Calculated properties

a HgF₂(111)/ZnO(0001)B junction, fit 2 was studied in r²SCAN+rVV10, where its work of separation equals 1.34 J/m² and its shortest distance across equals 2.09 Å.